DFT results

## gas-phase reaction Si(NH2)(NMe2)3 → Si(NH2)(NMe2)2 + NMe2
PBE0-D3(BJ) results
Si-L bond length in the reactant (L = leaving ligand, bound through N): 1.721 Å
total Wiberg-Mayer bond order to the leaving ligand: 0.81
reciprocal of the compliance constant of the bond that breaks: 412 N/m
Q_Bader(L), L = leaving ligand, reactant geometry: -0.80 e
bond snapping energy (electronic, unrelaxed fragments): 414 kJ mol⁻¹

## gas-phase reaction Si(NH2)3(NMe2) → Si(NH2)2(NMe2) + NH2
PBE0-D3(BJ) results
Si-L bond length in the reactant (L = leaving ligand, bound through N): 1.721 Å
total Wiberg-Mayer bond order to the leaving ligand: 0.83
reciprocal of the compliance constant of the bond that breaks: 387 N/m
Q_Bader(L), L = leaving ligand, reactant geometry: -0.79 e
bond snapping energy (electronic, unrelaxed fragments): 477 kJ mol⁻¹

## gas-phase reaction SiH2(NMe3) → SiH2 + NMe3
PBE0-D3(BJ) results
Si-L bond length in the reactant (L = leaving ligand, bound through N): 2.022 Å
total Wiberg-Mayer bond order to the leaving ligand: 0.55
reciprocal of the compliance constant of the bond that breaks: 125 N/m
Q_Bader(L), L = leaving ligand, reactant geometry: 0.02 e
bond snapping energy (electronic, unrelaxed fragments): 166 kJ mol⁻¹

## gas-phase reaction Si(NMe2)3(Me-amd) → Si(NMe2)2(Me-amd) + NMe2, Me-amd: N,N'-dimethylacetamidinato
PBE0-D3(BJ) results
Si-L bond length in the reactant (L = leaving ligand, bound through N): 1.717 Å
total Wiberg-Mayer bond order to the leaving ligand: 0.80
reciprocal of the compliance constant of the bond that breaks: 418 N/m
Q_Bader(L), L = leaving ligand, reactant geometry: -0.79 e
bond snapping energy (electronic, unrelaxed fragments): 409 kJ mol⁻¹

## the gas-phase reaction SiMe(NH2)3 → SiMe(NH2)2 + NH2
PBE0-D3(BJ) results
Si-L bond length in the reactant (L = leaving ligand, bound through N): 1.723 Å
total Wiberg-Mayer bond order to the leaving ligand: 0.85
reciprocal of the compliance constant of the bond that breaks: 382 N/m
Q_Bader(L), L = leaving ligand, reactant geometry: -0.80 e
bond snapping energy (electronic, unrelaxed fragments): 469 kJ mol⁻¹

## gas-phase reaction SiH2(NMe2)2 → SiH2(NMe2) + NMe2
PBE0-D3(BJ) results
Si-L bond length in the reactant (L = leaving ligand, bound through N): 1.713 Å
total Wiberg-Mayer bond order to the leaving ligand: 0.87
reciprocal of the compliance constant of the bond that breaks: 427 N/m
Q_Bader(L), L = leaving ligand, reactant geometry: -0.78 e
bond snapping energy (electronic, unrelaxed fragments): 394 kJ mol⁻¹

## gas-phase reaction SiMe3(NC4H8) → SiMe3 + NC4H8, NC4H8: pyrrolidino
PBE0-D3(BJ) results
Si-L bond length in the reactant (L = leaving ligand, bound through N): 1.731 Å
total Wiberg-Mayer bond order to the leaving ligand: 0.84
reciprocal of the compliance constant of the bond that breaks: 376 N/m
Q_Bader(L), L = leaving ligand, reactant geometry: -0.79 e
bond snapping energy (electronic, unrelaxed fragments): 400 kJ mol⁻¹

## the gas-phase reaction SiH2(py) → SiH2 + pyridine, py: pyridine
PBE0-D3(BJ) results
Si-L bond length in the reactant (L = leaving ligand, bound through N): 1.931 Å
total Wiberg-Mayer bond order to the leaving ligand: 0.65
reciprocal of the compliance constant of the bond that breaks: 137 N/m
Q_Bader(L), L = leaving ligand, reactant geometry: -0.09 e
bond snapping energy (electronic, unrelaxed fragments): 161 kJ mol⁻¹

## gas-phase reaction Si(NH2)4 → Si(NH2)3 + NH2
PBE0-D3(BJ) results
Si-L bond length in the reactant (L = leaving ligand, bound through N): 1.718 Å
total Wiberg-Mayer bond order to the leaving ligand: 0.84
reciprocal of the compliance constant of the bond that breaks: 396 N/m
Q_Bader(L), L = leaving ligand, reactant geometry: -0.79 e
bond snapping energy (electronic, unrelaxed fragments): 481 kJ mol⁻¹

## the gas-phase reaction SiF3(NC4H8) → SiF3 + NC4H8, NC4H8: pyrrolidino
PBE0-D3(BJ) results
Si-L bond length in the reactant (L = leaving ligand, bound through N): 1.667 Å
total Wiberg-Mayer bond order to the leaving ligand: 0.90
reciprocal of the compliance constant of the bond that breaks: 532 N/m
Q_Bader(L), L = leaving ligand, reactant geometry: -0.74 e
bond snapping energy (electronic, unrelaxed fragments): 447 kJ mol⁻¹

## gas-phase reaction SiF3(NiPr2) → SiF3 + NiPr2
PBE0-D3(BJ) results
Si-L bond length in the reactant (L = leaving ligand, bound through N): 1.673 Å
total Wiberg-Mayer bond order to the leaving ligand: 0.91
reciprocal of the compliance constant of the bond that breaks: 515 N/m
Q_Bader(L), L = leaving ligand, reactant geometry: -0.73 e
bond snapping energy (electronic, unrelaxed fragments): 452 kJ mol⁻¹

## gas-phase reaction Si(NMe2)3(NC4H8) → Si(NMe2)3 + NC4H8, NC4H8: pyrrolidino
PBE0-D3(BJ) results
Si-L bond length in the reactant (L = leaving ligand, bound through N): 1.714 Å
total Wiberg-Mayer bond order to the leaving ligand: 0.81
reciprocal of the compliance constant of the bond that breaks: 426 N/m
Q_Bader(L), L = leaving ligand, reactant geometry: -0.79 e
bond snapping energy (electronic, unrelaxed fragments): 421 kJ mol⁻¹

## the gas-phase reaction SiCl2(NH2Me) → SiCl2 + MeNH2
PBE0-D3(BJ) results
Si-L bond length in the reactant (L = leaving ligand, bound through N): 2.017 Å
total Wiberg-Mayer bond order to the leaving ligand: 0.54
reciprocal of the compliance constant of the bond that breaks: 110 N/m
Q_Bader(L), L = leaving ligand, reactant geometry: 0.04 e
bond snapping energy (electronic, unrelaxed fragments): 134 kJ mol⁻¹

## gas-phase reaction SiF4(NMe3) → SiF4 + NMe3
PBE0-D3(BJ) results
Si-L bond length in the reactant (L = leaving ligand, bound through N): 2.113 Å
total Wiberg-Mayer bond order to the leaving ligand: 0.37
reciprocal of the compliance constant of the bond that breaks: 62 N/m
Q_Bader(L), L = leaving ligand, reactant geometry: 0.10 e
bond snapping energy (electronic, unrelaxed fragments): 166 kJ mol⁻¹

## gas-phase reaction Si(NSi2H6)(OMe)3 → Si(OMe)3 + NSi2H6, NSi2H6: disilylamido
PBE0-D3(BJ) results
Si-L bond length in the reactant (L = leaving ligand, bound through N): 1.712 Å
total Wiberg-Mayer bond order to the leaving ligand: 0.80
reciprocal of the compliance constant of the bond that breaks: 412 N/m
Q_Bader(L), L = leaving ligand, reactant geometry: -0.78 e
bond snapping energy (electronic, unrelaxed fragments): 524 kJ mol⁻¹